| formula | case | theory | in-plane ⟨Y2D⟩ [N/m] |
|---|---|---|---|
| BiOCl | nanosheet | GGA-PBEsol | 90.60 |
| WO2 | sheet | GGA-PBEsol | 246.3 |
| TaSeS | sheet | PET-OMAD-S (machine-learned potential) | 76.33 |
| ZrSSe | nanosheet | GGA-PBEsol | 69.42 |
| HfSe2 | nanosheet | GGA-PBE | 66.31 |
| GeSb2S4 | nanosheet | GGA-PBEsol | 92.86 |
| InSe | nanosheet | PBE+D3(BJ) | 49.89 |
| Bi2OSe2 | nanosheet | r²SCAN | 168.9 |